First-principles data

A substitutional phosphorus impurity at the sulfur site (next to 1 Nb and 2 W) in ordered NbW0.5Mo0.5S4 (space group Pmm2, No. 25) (1 of 16 replaced) was studied in PET-MAD-S 1.6 (machine-learned potential) (remark: doubtful: it includes the strain energy of another functional's geometry), where its substitution energy E_sub equals 1.80 eV.
Within MACE-MPA-0+D3(BJ) (machine-learned potential), Br substituting for I in α-TiNI (space group Pmmn) (1 in 8) is found to have a substitution energy E_sub of -0.50 eV.
Within PBE, Ge substituting for Ga (site 2 of 3) in Ga6AsN5 (space group P31m) (1 in 18) is found to have a substitution energy E_sub of 1.79 eV.
A substitutional phosphorus impurity at the selenium site in a sheet of ordered AlTe0.5Se0.5 (1 of 9 replaced) was studied in PBEsol, where its substitution energy E_sub equals 1.68 eV.
A substitutional boron impurity at the germanium site (site 1 of 2) in ordered Ge1.5Si1.5N4 (space group C2, No. 5) (1 of 6 replaced) was studied in PET-OMat-S (machine-learned potential), where its substitution energy E_sub equals -0.40 eV.
Within PBE, a substitutional arsenic impurity at the selenium site in a sheet of GeSSe (1 of 12 replaced) (remark: doubtful) is found to have a substitution energy E_sub of 1.18 eV.
Within vdW-DF-C09, Ga substituting for Al (6-fold site) in theta-Al2O3 (space group C2/m) (1 in 12) (remark: doubtful: it includes the strain energy of another functional's geometry) is found to have a substitution energy E_sub of 3.12 eV.
Within r²SCAN+D3(BJ), P substituting for O (site 7 of 8) in SnSiO4 (space group P21) (1 in 16) (remark: doubtful: it includes the strain energy of another functional's geometry) is found to have a substitution energy E_sub of 4.69 eV.
Within PET-OMAD-S (machine-learned potential), a substitutional cadmium impurity at the magnesium site (site 1 of 2) in ordered Mg0.6Zn0.4O (space group I4/mmm, No. 139) (1 of 15 replaced) is found to have a substitution energy E_sub of 4.06 eV.
A substitutional zinc impurity at the cobalt site in CoNiAl2 (space group P4/mmm, No. 123) (1 of 8 replaced) was studied in PW91 (remark: doubtful: it includes the strain energy of another functional's geometry), where its substitution energy E_sub equals 1.52 eV.
Within PBEsol, P substituting for C (site 1 of 2) in Si3CGe2 (space group Cm) (1 in 6) is found to have a substitution energy E_sub of -1.36 eV.
Within PBE, a substitutional tungsten impurity at the niobium site in niobium iron antimonide half-Heusler (1 of 8 replaced) is found to have a substitution energy E_sub of 1.88 eV.